DFT results

## CaInN (space group P4/nmm)
GAM results
electronic DOS in a window of about ±0.4 eV centered on the Fermi energy: 0.149 states/eV per atom